Computed values

Formula, Space group, Case, Theory, Result
orthorhombic NiTiSi, Pnma, -, DFT (PBEsol), density of states within about 0.4 eV of the Fermi level 0.534 states/eV per atom
Mo2WNbS8, Pmm2, -3% (010) biaxial strain, r2SCAN+D3(BJ), "density of states within about 0.4 eV of the Fermi level 0.223 states/eV per atom; energy relative to the unstrained cell 30.57 meV/atom; mean in-plane stress, positive in tension -9.441 GPa"
MoSi3O8, P-4m2, under an applied pressure of 12 GPa, RPBE, density of states within about 0.4 eV of the Fermi level 0.196 states/eV per atom; spin polarisation near the Fermi level -12.77 %; largest spin moment on one atom 0.336 μB
Mn5Si3-type Y5Si3, -, -, DFT-LDA, density of states within about 0.4 eV of the Fermi level 0.684 states/eV per atom
Ni11Fe4Mn, Cm, -, AM05, density of states within about 0.4 eV of the Fermi level 1.051 states/eV per atom; spin polarisation near the Fermi level -46.67 %; largest spin moment on one atom 3.079 μB
PdPtTeSe3, Pc, +1% (001) biaxial strain, DFT-LDA, density of states within about 0.4 eV of the Fermi level 0.275 states/eV per atom
MnMoP2, P-6m2, at 3 GPa, DFT (PBEsol), density of states within about 0.4 eV of the Fermi level 0.509 states/eV per atom; largest spin moment on one atom 1.384 μB
VHfS4, P-3m1, "+2% biaxial strain parallel to (0001), zero out-of-plane strain", PBE+D3(BJ), "density of states within about 0.4 eV of the Fermi level 0.422 states/eV per atom; spin polarisation near the Fermi level 79.97 %; largest spin moment on one atom 1.157 μB; mean in-plane stress, positive in tension 3.145 GPa"